compound; symmetry; system; functional; remark; result
o-hafnium oxide; Pca2₁; H at an interstitial site complexed with a La-for-Hf substitution (Hᵢ–La_Hf), charge -1, spin 1/2, about C1 symmetry, nucleus: O with 4 Hf at 2.13 to 2.23 Å and 1 H at 2.30 Å, 2.3 Å from the atom with the most spin; r2SCAN on HSE06 geometries; "this charge is never the stable one; the electron may be partly the host's own"; "quadrupole coupling eQVzz/h of ¹⁷O -1.35 MHz; net spin on the atom (in its Voronoi cell) 0.035 electrons"
P-on-In defect near the interface of Al₂O₃ on an In-terminated InP(001) substrate; -; 0.4 Å into the InP from interface 1, the upper cation-terminated (001) face of InP against Al2O3, at a site bonded to 3 O + 2 P, Fermi level at the VBM of InP, against black P and tetragonal In; DFT-HSE06; "one site in one model; a charge may be bound only by the small cell; a hybrid's energy for a metal is a doubtful reference; not checked against measurements"; formation energy (charge 0) 1.86 eV
amorphous oxide with a metal composition of In:Ga:Zn = 4:1:1; -; "In atom (bonded to 5 O; to 6 O without the defect; 2.38 Å from the defect) at an O vacancy (charge 0; the missing O was bonded to 2 In, 1 Ga and 1 Zn; nearest metals Zn at 1.7 Å, Ga at 1.7 Å, In at 2.4 Å, In at 2.4 Å and Ga at 3.3 Å)"; LAK on r2SCAN geometries; "such values missed their lab check, which had only other elements; a learned potential made the glass; the sign means little, as η is near 1"; quadrupole coupling C_Q of ¹¹⁵In -142 MHz
Pt_2/β-Si₃N₄(10-10), NH₂ density 4.5 nm⁻², NH density 4.5 nm⁻²; -; putative global minimum, unreacted with the surface; r2SCAN+rVV10; "this method missed its lab check; may include a change of the surface itself; a lower flat form between the capping groups may have been missed"; "energy per atom relative to the bulk metal 2.70 eV; binding energy per atom against free atoms (positive if bound) 3.41 eV"
rutile SnO2; P42/mnm; In on Sn's site, net spin 2 μB at charge +1 and 1 μB at charge 0; HISS; such values missed their lab check; "vertical emission energy if radiative (electron capture at charge +1) 1.65 eV; vertical photoionization energy (hole release from charge +1) 2.40 eV"
Zr adatom on a freestanding h-BN monolayer; -; -; dielectric-dependent range-separated hybrid r2SCAN; "a charge is only barely stable; such values missed their lab check"; "transition level above valence band (+2/+1) 0.05 eV; transition level relative to the vacuum level (+2/+1) -7.80 eV"
Fe_2 on the (101) surface of α-cristobalite SiO₂ bearing 4.9 F atoms per nm²; -; before reaction with the surface; HSE06+D3(BJ)//r2SCAN+rVV10; "the same calculation in r2SCAN+rVV10 missed its lab check; the two forms lie at unlike depths, so it's no preference of shape; rests on an intact structure that is metastable against reacting with the surface; the heaped form may be barely stable, or a saddle; the flat form isn't level"; energy of the heaped or upright form less the flat-lying form 0.18 eV
reaction W(CH3)6* → W(CH3)5* + CH3* on Si-terminated tetragonal WSi2(112) precovered with 4.8 CH3 per nm²; -; A = 1.24 nm²; RPBE//rev-vdW-DF2; "the layer rearranges into a higher form than its reference, and a lower one may exist; the reactant is unbound in this method, so this means little"; activation barrier from the adsorbed reactant 1.99 eV
cubic gallium arsenide; -; O-for-As substitution complexed with an As antisite on the Ga site (O_As–As_Ga), charge state -1; DFT-r2SCAN; -; Bader charge of Ga (one atom 5.7 Å from the defect's centre) 0.64 e
a-Zn₂SiO₄; -; reaction Zn-O + H2 → Zn-H + H-O of one molecule with one Zn-O bond, for cleavage of one typical Zn–O bond of length 2.07 Å, Zn center bound to 5 O, departing O bound to 1 Si and 3 Zn, angles at O of 96°, 117° and 121° to the bond; r2SCAN+rVV10; "this method missed its lab check on reaction energies; a learned potential made the glass; other bonds change too; the search is unsure in glasses with a metal; reducing the cations instead may be far more favourable"; reaction energy (from the free gas and the empty glass, negative if favourable) 1.49 eV
NiAl (nickel monoaluminide); Pm-3m; C adatom on the (110) surface, unreconstructed vicinal (5 4 -1) surface, steps along [1-11], 10.5 Å terraces, one C per 9.9 Å of step, C at the step bonded to 1 step-edge Ni, 1 terrace Ni, 1 step-edge Al and 1 terrace Al; DFT-PBEsol; -; "height above the unrelaxed step edge 0.43 Å; offset from the unrelaxed step edge towards the lower terrace -1.22 Å; shortest C-Ni distance 1.79 Å"
polar orthorhombic (Pca21) Hf0.75Zr0.25O2 with Ti on 6.25% of the cation sites; -; stress-free, one quasi-random Hf23Zr7Ti2O64 cell, uniform polarization reversal through the tetragonal structure; DFT-r2SCAN; "the same calculation in r2SCAN+rVV10 missed its lab check; real films switch at far lower fields"; "intrinsic coercive field from the path's steepest slope (forward) 11.5 MV/cm; intrinsic coercive field from the path's steepest slope (backward) 17.9 MV/cm"
Ag (silver); Fm-3m; self-supporting film (orientation (111), thickness 0.71 nm), thickness: 3 atomic layers, top-side adsorbate: ordered N at 6.9 atoms/nm², temperature: 300 K, transport direction: [1-21]; PBEsol on rescaled r2SCAN geometries; not checked against measurements; "ballistic conductance per width 4.94 G₀/nm; ballistic conductance per cross-sectional area 0.546 ×10¹⁵ S/m²; ratio to the bulk's ballistic conductance per area 0.616; ratio to the bulk's conductivity (at the same constant relaxation time) 0.286; ratio to the clean film's ballistic conductance (along the same crystal direction) 0.598"
clean Mo(110); -; "band of the rock of CH3 bonded to N (mixed with the antisymmetric N-C stretch of CH3 bonded to N; the 4th highest in wavenumber of 4 such; one mode per cell) at the reacting site before the step NMe2* + H* → HNMe2 (earlier: HNMe2 dissociates at a bond to H), simulation cell of 1.1 nm²"; r2SCAN+rVV10; such values missed their lab check in r2SCAN+rVV10; "harmonic wavenumber 1023 cm-1; harmonic wavenumber with D in place of H 795 cm-1"
monoclinic ZrO₂(-111) surface, hydroxylated to 2.3 terminal OH nm⁻² and 2.3 bridging OH nm⁻², with 2.3 H₂O nm⁻²; -; reaction O-H* + MgCp2 → O-Mg(C5H5)* + CpH (first ligand exchange), surface supercell of 1.33 nm²; rev-vdW-DF2//r2SCAN+rVV10; not checked against measurements; "reaction energy (from the separated reactants to the separated products) -1.32 eV; reaction energy (from the separated reactants to the adsorbed products, before desorption) -1.50 eV; desorption energy of the gaseous product 0.18 eV"
H interstitial in amorphous In-Ga-Zn-O (In:Ga:Zn = 3:1:1); -; independent structural model 2 with 168 atoms; HSE06 (relaxed in HSE06) + transition-state theory with r2SCAN prefactors; "a learned potential made the glass; the activation energy is too high, to judge by measurements"; "log10 of the defect's diffusivity in cm²/s (charge +1, at 100 °C) -17.7; log10 of the defect's diffusivity in cm²/s (charge +1, at 200 °C) -14.1; log10 of the defect's diffusivity in cm²/s (charge +1, at 300 °C) -11.8"
elementary step CHC(O)CCHO* + O* → CC(O)CCHO* + OH* on Ir(100); -; -; harmonic transition-state theory on RPBE//rev-vdW-DF2; -; log10 of the backward rate constant in s⁻¹ (300 °C, per site at unit coverages) 9.2
amorphous In-Ga-Zn oxide (In:Ga:Zn = 2:1:2); -; "O atom (bonded to 2 In and 2 Zn; 3.53 Å from the defect) at an O vacancy holding one H (charge +1; as H on metal; the missing O was bonded to 2 Ga and 1 Zn; nearest metals Ga at 1.7 Å, Zn at 2.1 Å, Ga at 2.8 Å, Zn at 2.9 Å and In at 3.4 Å)"; LAK on r2SCAN geometries; "such values missed their lab check; a learned potential made the glass; includes a lasting rearrangement of the glass"; quadrupole coupling C_Q of ¹⁷O 3.81 MHz
hydrogen-terminated (100) surface of Si₀.₅Ge₀.₅ in the 2×1 reconstruction, each dimer atom singly capped, following adsorption of 19.6 oxygen atoms per square nanometer; -; cell area 1.23 nm²; r2SCAN+rVV10; "a rebuilt layer, which a real surface needn't reach; from a provisional projection; one random arrangement of the alloy"; "mean ICOHP of the intact back bonds to Ge, Si before the modification (surface Ge bonded to 1 O of the added atoms) -5.18 eV; mean ICOHP of the intact back bonds to Ge, Si after the modification (surface Ge bonded to 1 O of the added atoms) -5.32 eV"
hcp Ru (11-21)[1-100] symmetric tilt grain boundary containing Ge; -; Ru substitutional site, 1.9 Å off the boundary plane, 1 solute/0.84 nm²; DFT-r2SCAN; this method missed its lab check; segregation energy from a substitutional site in bulk Ru (negative if bound) -0.38 eV
third intermediate in the aqueous cleavage of the Ge-N bond of GeF3-NHGe(OH)3 (a cluster model of the oxidised surface of a nitride of Ge) by OH⁻; -; "3 further explicit waters, etchant at 1 mol/L, associative path; at this point: adduct"; B3LYP-D4/C-PCM; -; Ge-N distance (bond to the leaving group) 1.915 Å
c-silicon; -; C at an interstitial site complexed with substitutional Au (Cᵢ–Au_Si), overall spin moment 2 μB when the defect charge is +1, 1 μB when it is 0; HSE06 + one-dimensional multiphonon theory; "the same atoms are lower as another defect; the spin is unsure; from an extrapolated curve; such values missed their lab check badly, and real capture can be far faster"; "direct multiphonon capture cross-section at 300 K (hole capture at charge 0) 4.5e-14 cm²; direct multiphonon capture cross-section at 150 K (hole capture at charge 0) 7.4e-14 cm²; direct multiphonon capture cross-section at 450 K (hole capture at charge 0) 3.2e-14 cm²; direct multiphonon capture coefficient at 300 K (hole capture at charge 0) 6.9e-07 cm³/s; activation energy of the capture cross-section near 300 K (hole capture at charge 0) -0.02 eV"
normal Hf-O bond near the interface of a-HfO₂ on a WSe₂ monolayer; -; 2.4 Å into the amorphous HfO2 from interface 1, total charge 0, reaction: Hf-O + HF → Hf-F + H-O; r2SCAN+rVV10 + transition-state theory with a kT/h prefactor; "one path at one site in one model; not checked against measurements"; "log10 of the zero-point-corrected forward rate per second (at 125 °C) -0.1; log10 of the zero-point-corrected forward rate per second (at 400 °C) 5.5; log10 of the zero-point-corrected reverse rate per second (at 125 °C) -4.0; log10 of the zero-point-corrected reverse rate per second (at 400 °C) 3.1"
Ge (germanium); Fd-3m; ordered alloy formed by replacing 1 out of every 16 Ge atoms with Be, neutral Ge₁₅Be supercell, space group R3m, uniaxial tension along [111], all other stress components relaxed; HSE06 on r2SCAN geometries; "not checked against measurements; a rough estimate, from a coarse k-mesh; earlier instabilities weren't tested"; ideal tensile strength (estimated at r2SCAN's peak strain) 16.3 GPa
a free-standing (101) film of 6 cation layers cut from polar orthorhombic (Pca21) Hf0.5Zr0.5O2; -; polar axis c, Hf and Zr in alternate planes, with 3 H2O taken up on each face and 1 × (H⁺ taken off on the positive face and H⁺ added on the negative face) per 37 Å² cell; LDA on r2SCAN+rVV10 geometries; "not checked against measurements; the bare film is only metastable"; energy change from the bare film (per cell, taking up H2O, negative if favorable) -11.691 eV
near-interface Ga vacancy in a pseudomorphic Al₀.₂₅Ga₀.₇₅N/GaN(0001) heterostructure; -; 1.0 Å deep into the GaN at interface 1 (Ga-face (0001) GaN vs Al₀.₂₅Ga₀.₇₅N), site with 4 N neighbours, Fermi energy at the GaN VBM, α-Ga as the Ga reservoir; DFT-r2SCAN; "one site in one model; a broken-symmetry spin state; not checked against measurements"; formation energy (charge +1) 7.38 eV
RhF₆ + NH₃ + H₂ thermal ALD of Rh on an Rh(111) substrate, reactants dosed in the order listed; -; doses: 10 Pa for 2 s then 100 Pa for 10 s then 100 Pa for 10 s, with 5 s purges; a mean-field microkinetic model on RPBE//rev-vdW-DF2 (worse than guessing on published processes); "this model missed its lab check; saturation is unsure, as dense layers rebuild the surface; no growth of Rh; that may be false, as this functional puts deposition too far uphill"; net Rh growth per cycle (300 °C) 0.013 atoms/nm²
clean Pd(111); -; "Ti atom (in Cl3Ti; bonded to 3 Cl, and to 3 Pd of the surface) of the adsorbed product of the step TiCl4 → TiCl3* + Cl*, surface coverage 0.95 nm⁻²"; r2SCAN+rVV10; the product may have lower forms; "bond length Ti-Cl 2.29 Å; shortest bond length Ti-Pd (to the surface) 2.51 Å; longest bond length Ti-Pd (to the surface) 2.53 Å; height above the adsorbate-free surface's top heavy atom 1.9 Å"
H₂ adsorbed on the Al-terminated Al₃Ta(110) surface pre-covered by 10.0 C nm⁻²; -; A = 1.4 nm²; r2SCAN+rVV10//rev-vdW-DF2; "the same calculation in rev-vdW-DF2 missed its lab check on clean surfaces; the surface itself rearranges; the layer rearranges into a lower form than its reference; may include a further rebuilding of the surface"; "adsorption energy (negative if bound) -0.05 eV; change in adsorption energy from the clean surface (positive if weaker) 0.01 eV"
amorphous In-Ga-Zn oxide (In:Ga:Zn = 3:2:1); -; "Zn atom (bonded to 4 O; to 5 O without the defect; 3.46 Å from the defect) at an O vacancy holding one H (charge -1; as H on metal; the missing O was bonded to 1 In, 1 Ga and 2 Zn; nearest metals Ga at 1.8 Å, Zn at 2.1 Å, In at 2.4 Å, Zn at 2.7 Å and Ga at 3.2 Å)"; DFT-r2SCAN; "not checked against measurements; a learned potential made the glass; it may ionize in a larger cell; metals trap two of the electrons, and in HSE06 such forms are almost never as stable as charge +1; without the cell's charged background, about 0.2 eV higher per unit of positive charge; with the core hole its sign may differ"; "initial-state Zn 1s binding-energy shift (relative to its element's mean in the defect-free film) 0.06 eV; initial-state Zn 1s binding-energy shift (relative to the same atom without the defect) 0.12 eV"
amorphous Ga₂O₃; -; "Ga atom (bonded to 4 O; to 5 O without the defect; 2.20 Å from the defect) at an O vacancy holding one H (charge +1; as H on metal; the missing O was bonded to 3 Ga; nearest metals Ga at 2.0 Å, Ga at 2.0 Å, Ga at 2.2 Å, Ga at 3.1 Å and Ga at 3.3 Å)"; DFT-r2SCAN; "such values missed their lab check; a learned potential made the glass"; "quadrupole coupling C_Q of ⁷¹Ga 22.3 MHz; field-gradient asymmetry η 0.61"
a 4-atom Ag cluster on W(110), with half a layer of O in threefold hollows (2×1); -; unreacted with the surface; RPBE; "the same calculation in r2SCAN+rVV10 missed its lab check; a larger cell may hold a lower, longer shape"; energy of the heaped or upright form less the flat-lying form -0.61 eV